DFT results

compound & system & theory & result \\
\hline
the transition state of the gas-phase oxygen transfer Cu(acac) + N2O → CuO(acac) + N2 & triplet path, step 2 of 2; acac: acetylacetonate & ωB97X-D3(BJ) & d(N–O) for the bond broken by the reaction 1.55 angstrom; Mayer bond order of the N–O bond broken in the reaction 0.74; distance between the Cu and O atoms that become bonded in the reaction 1.85 angstrom; MBO(Cu–O) for the bond formed during the reaction 0.82 \\
transition state of the gas-phase oxygen transfer Ir(CH$_2$CHCH$_2$)(CO)$_2$ + N$_2$O → IrO(CH$_2$CHCH$_2$)(CO)$_2$ + N$_2$ & singlet path, step 1 of 2 & ωB97X-D3(BJ) & d(N–O) for the bond broken by the reaction 1.64 angstrom; Mayer bond order of the N–O bond broken in the reaction 0.54; distance between the Ir and O atoms that become bonded in the reaction 2.24 angstrom; MBO(Ir–O) for the bond formed during the reaction 0.51 \\